Calculated properties

Pb<sub>2</sub>Sn<sub>2</sub>I<sub>7</sub>Br, free-standing 2D crystal / DFT (PBEsol) / mixing energy relative to isostructural PbSnBr<sub>4</sub> and PbSnI<sub>4</sub> sheets 1.458 meV/atom